{"formula": "Ti3Mo5CN7", "sg": "Cm", "case": "+2.4% biaxial strain in the (010) plane", "xc": "PBE", "cell parameter a [angstrom]": 10.17, "b [angstrom]": 5.654, "lattice constant c [angstrom]": 5.753, "calculated density [g cm⁻³]": 7.363, "mean nearest-neighbour (NN) spacing [angstrom]": 2.175, "shortest center-to-vertex distance in the Ti coordination polyhedron [angstrom]": 2.143}